Calculated properties

compound; space group; method; formation energy from the elements [eV/atom]
La2W; I4/mmm, No. 139; PET-MAD-S 1.6 (machine-learned potential); 0.59